## (112)-oriented BiOSe surface [I4/mmm], Bi-terminated, with Se beneath, from the bulk band edges
DFT (r2SCAN) results
conduction band minimum below the vacuum level: 4.00 eV

## AgGaGeSe4 [I-4], (100) surface, ending in half a plane of Se over half a plane of Se and AgGaGe, from the bulk band edges
hybrid DFT (HSE06) results
conduction band minimum below the vacuum level: 4.54 eV